Sb-doped Si<sub>3</sub>Ge (P-4m2, 1.5×10²¹ cm⁻³, 4.17% of Si sites substituted), ordered alloy, periodic array of neutral dopants, site beside 2 Si and 2 Ge, at the undoped r2SCAN lattice, site symmetry mm2, no spin-orbit coupling | TASK on r2SCAN geometries (remark: not checked against measurements; another form is close in energy, and other methods may prefer it) | folding-corrected band slope dE/dk at the Fermi surface relative to the undoped band's: 0.99 | fraction of spectral weight remaining in the unfolded band at the Fermi surface (FS): 96 % | Sb contribution to the band at the Fermi level: 8.2 % | contribution of the replaced host atom to the band at the Fermi surface before doping: 3.0 %
crystalline SiGe (F-43m) containing 6.25 Ga_Si impurities per hundred Si sites (1.5×10²¹ cm⁻³), neutral dopants arranged periodically in an ordered alloy, fixed undoped r2SCAN cell, without spin-orbit interaction | LAK on r2SCAN geometries (remark: not checked against measurements) | folding-corrected band slope dE/dk at the Fermi surface relative to the undoped band's: 1.01 | fraction of spectral weight remaining in the unfolded band at the Fermi surface (FS): 80 % | Ga contribution to the band at the Fermi level: 8.2 % | contribution of the replaced host atom to the band at the Fermi surface before doping: 2.6 %
3C-SiC (space group F-43m) doped with 3.0×10²¹ cm⁻³ P occupying 6.25% of the Si sites, periodically repeated neutral dopants, lattice constants fixed at the undoped r2SCAN values, no SOC | HSE06 on r2SCAN geometries (remark: not checked against measurements) | folding-corrected band slope dE/dk at the Fermi surface relative to the undoped band's: 1 | fraction of spectral weight remaining in the unfolded band at the Fermi surface (FS): 98 % | P contribution to the band at the Fermi level: 8.7 % | contribution of the replaced host atom to the band at the Fermi surface before doping: 4.7 %
C2/m β-Ga<sub>2</sub>O<sub>3</sub> with 4.17% Sb-for-Ga substitution (1.6×10²¹ dopants per cm³), ordered array of neutral impurities, 6 nearest-neighbor O, pure host's r2SCAN lattice, local symmetry C<sub>s</sub>, spin-orbit coupling neglected | LAK on r2SCAN geometries (remark: not checked against measurements; another form is close in energy, and other methods may prefer it) | CB velocity ratio (doped/undoped, corrected for zone folding, at the E<sub>F</sub> expected for 1 e⁻ per dopant): 0.94 | spectral weight of the unfolded conduction band at the hypothetical E<sub>F</sub> for n = N<sub>dopant</sub>: 81 % | Sb character of the CB (at E<sub>F</sub> for 1 e⁻ per dopant): 3.5 % | projected weight of the undoped conduction band on the atom to be replaced, at the level one electron per dopant would reach: 2.1 %
Ge (Fd-3m) substitutionally doped with 1.4×10²¹ cm⁻³ In (3.12 at.%), non-SOC calculation, ordered array of neutral impurities, host at its undoped r2SCAN lattice constants, conduction band edge defined at L | r2SCAN (remark: not checked against measurements) | folding-corrected band slope dE/dk at the Fermi surface relative to the undoped band's: 1 | fraction of spectral weight remaining in the unfolded band at the Fermi surface (FS): 79 % | In contribution to the band at the Fermi level: 7.5 % | contribution of the replaced host atom to the band at the Fermi surface before doping: 3.1 %
InAs (F-43m) with Ge on 1.56% of the As sites (2.8×10²⁰ cm⁻³), periodic array of neutral dopants, at the undoped r2SCAN+rVV10 lattice, no spin-orbit coupling | r2SCAN (remark: not checked against measurements) | folding-corrected band slope dE/dk at the Fermi surface relative to the undoped band's: 0.95 | fraction of spectral weight remaining in the unfolded band at the Fermi surface (FS): 85 % | Ge contribution to the band at the Fermi level: 6.0 % | contribution of the replaced host atom to the band at the Fermi surface before doping: 1.2 %
4H-SiC (P63mc) doped with 3.8×10²⁰ cm⁻³ Ge (0.781% of the Si sublattice), charge-neutral periodic doping, hexagonal site bonded to 4 carbon atoms, cell fixed to the undoped r2SCAN lattice, dopant site symmetry 3m, no spin-orbit interaction | r2SCAN (remark: not checked against measurements; another form is close in energy, and other methods may prefer it) | CB velocity ratio (doped/undoped, corrected for zone folding, at the E<sub>F</sub> expected for 1 e⁻ per dopant): 0.99 | spectral weight of the unfolded conduction band at the hypothetical E<sub>F</sub> for n = N<sub>dopant</sub>: 99 % | Ge character of the CB (at E<sub>F</sub> for 1 e⁻ per dopant): 0.4 % | projected weight of the undoped conduction band on the atom to be replaced, at the level one electron per dopant would reach: 0.6 %
heavily antimony-doped 3C-SiC (F-43m) with 1.56% carbon-site substitution (7.6×10²⁰ cm⁻³), periodically repeated neutral dopants, lattice constants fixed at the undoped r2SCAN values, no SOC | LAK on r2SCAN geometries (remark: not checked against measurements) | folding-corrected band slope dE/dk at the Fermi surface relative to the undoped band's: 1.01 | fraction of spectral weight remaining in the unfolded band at the Fermi surface (FS): 79 % | Sb contribution to the band at the Fermi level: 3.8 % | contribution of the replaced host atom to the band at the Fermi surface before doping: 0.4 %
Pb-doped SnO<sub>2</sub> (P42/mnm, 6.25% of Sn sites substituted, 1.7×10²¹ cm⁻³), periodically repeated neutral dopants, lattice constants fixed at the undoped r2SCAN values, no SOC | LAK on r2SCAN geometries (remark: not checked against measurements) | CB velocity ratio (doped/undoped, corrected for zone folding, at the E<sub>F</sub> expected for 1 e⁻ per dopant): 0.93 | spectral weight of the unfolded conduction band at the hypothetical E<sub>F</sub> for n = N<sub>dopant</sub>: 67 % | Pb character of the CB (at E<sub>F</sub> for 1 e⁻ per dopant): 24 % | projected weight of the undoped conduction band on the atom to be replaced, at the level one electron per dopant would reach: 3.4 %
Be-doped ZnO (P63mc, 2.78% of Zn sites substituted, 1.2×10²¹ cm⁻³), periodically repeated neutral dopants, lattice constants fixed at the undoped r2SCAN values, no SOC | TASK on r2SCAN geometries (remark: not checked against measurements) | CB velocity ratio (doped/undoped, corrected for zone folding, at the E<sub>F</sub> expected for 1 e⁻ per dopant): 0.99 | spectral weight of the unfolded conduction band at the hypothetical E<sub>F</sub> for n = N<sub>dopant</sub>: 98 % | Be character of the CB (at E<sub>F</sub> for 1 e⁻ per dopant): 0.4 % | projected weight of the undoped conduction band on the atom to be replaced, at the level one electron per dopant would reach: 1.2 %
Ga-site-doped GaAs (F-43m) with 6.9×10²⁰ Be atoms per cm³ (3.12% of that sublattice), periodically repeated neutral dopants, lattice constants fixed at the undoped r2SCAN values, no SOC | HSE06 on r2SCAN geometries (remark: not checked against measurements) | folding-corrected band slope dE/dk at the Fermi surface relative to the undoped band's: 0.99 | fraction of spectral weight remaining in the unfolded band at the Fermi surface (FS): 99 % | Be contribution to the band at the Fermi level: 0.7 % | contribution of the replaced host atom to the band at the Fermi surface before doping: 0.9 %
diamond-structure Ge (Fd-3m) in which Sn replaces 1.85% of the atoms (N_Sn = 8.1×10²⁰ cm⁻³), non-SOC calculation, ordered array of neutral impurities, host at its undoped r2SCAN lattice constants, conduction band edge defined at L | LAK on r2SCAN geometries (remark: not checked against measurements) | CB velocity ratio (doped/undoped, corrected for zone folding, at the E<sub>F</sub> expected for 1 e⁻ per dopant): 1 | spectral weight of the unfolded conduction band at the hypothetical E<sub>F</sub> for n = N<sub>dopant</sub>: 99 % | Sn character of the CB (at E<sub>F</sub> for 1 e⁻ per dopant): 1.5 % | projected weight of the undoped conduction band on the atom to be replaced, at the level one electron per dopant would reach: 1.9 %
Si3Ge (P-4m2) with Al on 6.25% of the Ge sites (7.5×10²⁰ cm⁻³), ordered alloy, periodic array of neutral dopants, at the undoped r2SCAN lattice, no spin-orbit coupling | r2SCAN (remark: not checked against measurements) | folding-corrected band slope dE/dk at the Fermi surface relative to the undoped band's: 0.98 | fraction of spectral weight remaining in the unfolded band at the Fermi surface (FS): 92 % | Al contribution to the band at the Fermi level: 3.1 % | contribution of the replaced host atom to the band at the Fermi surface before doping: 2.1 %
2H-MoSe2 (P63/mmc) with V on 2% of the Mo sites (3.2×10²⁰ cm⁻³), bulk layered crystal, periodic array of neutral dopants, at the undoped r2SCAN+rVV10 lattice, no spin-orbit coupling | TASK on r2SCAN+rVV10 geometries (remark: not checked against measurements) | folding-corrected band slope dE/dk at the Fermi surface relative to the undoped band's: 0.95 | fraction of spectral weight remaining in the unfolded band at the Fermi surface (FS): 73 % | V contribution to the band at the Fermi level: 9.6 % | contribution of the replaced host atom to the band at the Fermi surface before doping: 1.4 %
Ge (Fd-3m) with P on 1.85% of the Ge sites (8.1×10²⁰ cm⁻³), periodic array of neutral dopants, at the undoped r2SCAN lattice, no spin-orbit coupling, conduction band edge taken at L | LAK on r2SCAN geometries (remark: not checked against measurements) | folding-corrected band slope dE/dk at the Fermi surface relative to the undoped band's: 0.95 | fraction of spectral weight remaining in the unfolded band at the Fermi surface (FS): 87 % | P contribution to the band at the Fermi level: 8.0 % | contribution of the replaced host atom to the band at the Fermi surface before doping: 1.9 %
diamond (space group Fd-3m) doped with 1.56 at.% substitutional boron on carbon sites (2.8×10²¹ atoms/cm³), periodically repeated neutral dopants, lattice constants fixed at the undoped r2SCAN values, no SOC | LAK on r2SCAN geometries (remark: not checked against measurements) | folding-corrected band slope dE/dk at the Fermi surface relative to the undoped band's: 0.98 | fraction of spectral weight remaining in the unfolded band at the Fermi surface (FS): 90 % | B contribution to the band at the Fermi level: 5.5 % | contribution of the replaced host atom to the band at the Fermi surface before doping: 1.6 %
β-phase Ga<sub>2</sub>O<sub>3</sub> (C2/m) doped on Ga sites to Hf/(Hf + Ga) = 1.67 at.% (6.3×10²⁰ Hf atoms/cm³), neutral impurity under periodic boundary conditions, site surrounded by 6 O, cell held at the undoped r2SCAN lattice, without spin-orbit coupling | LAK on r2SCAN geometries (remark: not checked against measurements) | folding-corrected band slope dE/dk at the Fermi surface relative to the undoped band's: 0.99 | fraction of spectral weight remaining in the unfolded band at the Fermi surface (FS): 99 % | Hf contribution to the band at the Fermi level: 0.5 % | contribution of the replaced host atom to the band at the Fermi surface before doping: 0.9 %
Be-doped ZnO (P63mc, 6.25% of Zn sites substituted, 2.6×10²¹ cm⁻³), periodically repeated neutral dopants, lattice constants fixed at the undoped r2SCAN values, no SOC | HSE06 on r2SCAN geometries (remark: not checked against measurements) | CB velocity ratio (doped/undoped, corrected for zone folding, at the E<sub>F</sub> expected for 1 e⁻ per dopant): 0.96 | spectral weight of the unfolded conduction band at the hypothetical E<sub>F</sub> for n = N<sub>dopant</sub>: 95 % | Be character of the CB (at E<sub>F</sub> for 1 e⁻ per dopant): 1.2 % | projected weight of the undoped conduction band on the atom to be replaced, at the level one electron per dopant would reach: 2.7 %
Zn-site-doped InGaZnO<sub>4</sub> (R3m, Al/(Al + Zn) = 4 at.%, N_Al = 4.9×10²⁰ cm⁻³), ordered uncharged dopants in a crystal with separate gallium and zinc layers, r2SCAN-optimized lattice of the undoped material, spin-orbit effects ignored | TASK on r2SCAN geometries (remark: not checked against measurements) | folding-corrected band slope dE/dk at the Fermi surface relative to the undoped band's: 1 | fraction of spectral weight remaining in the unfolded band at the Fermi surface (FS): 99 % | Al contribution to the band at the Fermi level: 0.1 % | contribution of the replaced host atom to the band at the Fermi surface before doping: 0.3 %
InP (F-43m) with Be on 3.7% of the In sites (7.3×10²⁰ cm⁻³), periodic array of neutral dopants, at the undoped r2SCAN+rVV10 lattice, no spin-orbit coupling | TASK on r2SCAN geometries (remark: not checked against measurements) | folding-corrected band slope dE/dk at the Fermi surface relative to the undoped band's: 0.97 | fraction of spectral weight remaining in the unfolded band at the Fermi surface (FS): 98 % | Be contribution to the band at the Fermi level: 0.4 % | contribution of the replaced host atom to the band at the Fermi surface before doping: 0.9 %
InGaZnO4 (R3m) with Zr on 11.1% of the Zn sites (1.4×10²¹ cm⁻³), crystal with Ga and Zn in separate layers, periodic array of neutral dopants, at the undoped r2SCAN lattice, no spin-orbit coupling | LAK on r2SCAN geometries (remark: not checked against measurements) | folding-corrected band slope dE/dk at the Fermi surface relative to the undoped band's: 0.99 | fraction of spectral weight remaining in the unfolded band at the Fermi surface (FS): 96 % | Zr contribution to the band at the Fermi level: 1.0 % | contribution of the replaced host atom to the band at the Fermi surface before doping: 1.2 %
InGaZnO<sub>4</sub>:Al (R3m, 11.1% substitution on the In site, [Al] = 1.4×10²¹ cm⁻³), ordered uncharged dopants in a crystal with separate gallium and zinc layers, r2SCAN-optimized lattice of the undoped material, spin-orbit effects ignored | TASK on r2SCAN geometries (remark: not checked against measurements) | CB velocity ratio (doped/undoped, corrected for zone folding, at the E<sub>F</sub> expected for 1 e⁻ per dopant): 0.98 | spectral weight of the unfolded conduction band at the hypothetical E<sub>F</sub> for n = N<sub>dopant</sub>: 98 % | Al character of the CB (at E<sub>F</sub> for 1 e⁻ per dopant): 0.5 % | projected weight of the undoped conduction band on the atom to be replaced, at the level one electron per dopant would reach: 2.8 %
Cd-doped ZnO (P63mc, 6.25% of Zn sites substituted, 2.6×10²¹ cm⁻³), periodically repeated neutral dopants, lattice constants fixed at the undoped r2SCAN values, no SOC | TASK on r2SCAN geometries (remark: not checked against measurements) | CB velocity ratio (doped/undoped, corrected for zone folding, at the E<sub>F</sub> expected for 1 e⁻ per dopant): 0.99 | spectral weight of the unfolded conduction band at the hypothetical E<sub>F</sub> for n = N<sub>dopant</sub>: 97 % | Cd character of the CB (at E<sub>F</sub> for 1 e⁻ per dopant): 7.6 % | projected weight of the undoped conduction band on the atom to be replaced, at the level one electron per dopant would reach: 2.7 %
In2O3 (Ia-3) with Zr on 6.25% of the In sites (1.9×10²¹ cm⁻³), periodic array of neutral dopants, site beside 6 O, at the undoped r2SCAN lattice, site symmetry 2, no spin-orbit coupling | LAK on r2SCAN geometries (remark: not checked against measurements; another form is close in energy, and other methods may prefer it) | folding-corrected band slope dE/dk at the Fermi surface relative to the undoped band's: 0.95 | fraction of spectral weight remaining in the unfolded band at the Fermi surface (FS): 93 % | Zr contribution to the band at the Fermi level: 2.4 % | contribution of the replaced host atom to the band at the Fermi surface before doping: 3.4 %
heavily In-doped 4H-SiC (P6_3mc) with 2.78% substitution on the C sublattice (1.3×10²¹ cm⁻³), charge-neutral periodic doping, hexagonal site bonded to 4 silicon atoms, cell fixed to the undoped r2SCAN lattice, dopant site symmetry 3m, no spin-orbit interaction | LAK on r2SCAN geometries (remark: not checked against measurements; another form is close in energy, and other methods may prefer it) | band velocity relative to the undoped band's (corrected for the array's band folding, valence band, at the level that one hole per dopant would reach): 0.91 | spectral weight retained by the unfolded valence band at the level one hole per dopant would reach: 77 % | share of the band on In (valence band, at the level that one hole per dopant would reach): 0.4 % | share of the band on the replaced atom before doping (valence band, at the level that one hole per dopant would reach): 2.1 %
heavily B-doped 4H-SiC (P6_3mc) with 2.08% substitution on the Si sublattice (1.0×10²¹ cm⁻³), charge-neutral periodic doping, hexagonal site bonded to 4 carbon atoms, cell fixed to the undoped r2SCAN lattice, dopant site symmetry 3m, no spin-orbit interaction | LAK on r2SCAN geometries (remark: not checked against measurements; another form is close in energy, and other methods may prefer it) | folding-corrected band slope dE/dk at the Fermi surface relative to the undoped band's: 0.99 | fraction of spectral weight remaining in the unfolded band at the Fermi surface (FS): 91 % | B contribution to the band at the Fermi level: 1.6 % | contribution of the replaced host atom to the band at the Fermi surface before doping: 0.6 %
GaN (P63mc) with S on 2.08% of the N sites (9.2×10²⁰ cm⁻³), periodic array of neutral dopants, at the undoped r2SCAN lattice, no spin-orbit coupling | r2SCAN (remark: not checked against measurements) | folding-corrected band slope dE/dk at the Fermi surface relative to the undoped band's: 0.99 | fraction of spectral weight remaining in the unfolded band at the Fermi surface (FS): 97 % | S contribution to the band at the Fermi level: 0.7 % | contribution of the replaced host atom to the band at the Fermi surface before doping: 1.4 %
Re-doped 2H-MoSe<sub>2</sub> (P63/mmc) with 3.12% of Mo sites substituted (5.0×10²⁰ cm⁻³), neutral dopants periodically arranged in the layered bulk, cell fixed to the undoped r2SCAN+rVV10 one, spin-orbit interaction omitted | LAK on r2SCAN+rVV10 geometries (remark: not checked against measurements; the mass is rough, as the band is strongly mixed) | folding-corrected band slope dE/dk at the Fermi surface relative to the undoped band's: 0.98
InGaZnO<sub>4</sub>:Tl (R3m, 25% substitution on the Ga site, [Tl] = 3.1×10²¹ cm⁻³), ordered uncharged dopants in a crystal with separate gallium and zinc layers, r2SCAN-optimized lattice of the undoped material, spin-orbit effects ignored | LAK on r2SCAN geometries (remark: not checked against measurements) | CB velocity ratio (doped/undoped, corrected for zone folding, at the E<sub>F</sub> expected for 1 e⁻ per dopant): 0.88 | spectral weight of the unfolded conduction band at the hypothetical E<sub>F</sub> for n = N<sub>dopant</sub>: 69 % | Tl character of the CB (at E<sub>F</sub> for 1 e⁻ per dopant): 27 % | projected weight of the undoped conduction band on the atom to be replaced, at the level one electron per dopant would reach: 4.5 %
Si<sub>3</sub>Ge (space group P-4m2) in which As replaces 3.12% of the Ge atoms (3.8×10²⁰ cm⁻³), neutral dopants arranged periodically in an ordered alloy, fixed undoped r2SCAN cell, without spin-orbit interaction | LAK on r2SCAN geometries (remark: not checked against measurements) | folding-corrected band slope dE/dk at the Fermi surface relative to the undoped band's: 1 | fraction of spectral weight remaining in the unfolded band at the Fermi surface (FS): 87 % | As contribution to the band at the Fermi level: 5.9 % | contribution of the replaced host atom to the band at the Fermi surface before doping: 1.3 %
I-doped ZnO (P63mc, 6.25% of O sites substituted, 2.6×10²¹ cm⁻³), periodically repeated neutral dopants, lattice constants fixed at the undoped r2SCAN values, no SOC | HSE06 on r2SCAN geometries (remark: not checked against measurements; the mass is rough, as the band is strongly mixed) | folding-corrected band slope dE/dk at the Fermi surface relative to the undoped band's: 1.01
Si (Fd-3m) substitutionally doped with 1.5×10²¹ cm⁻³ Ge (3.12 at.%), periodically repeated neutral dopants, lattice constants fixed at the undoped r2SCAN values, no SOC | TASK on r2SCAN geometries (remark: not checked against measurements) | CB velocity ratio (doped/undoped, corrected for zone folding, at the E<sub>F</sub> expected for 1 e⁻ per dopant): 1 | spectral weight of the unfolded conduction band at the hypothetical E<sub>F</sub> for n = N<sub>dopant</sub>: 99 % | Ge character of the CB (at E<sub>F</sub> for 1 e⁻ per dopant): 3.9 % | projected weight of the undoped conduction band on the atom to be replaced, at the level one electron per dopant would reach: 3.1 %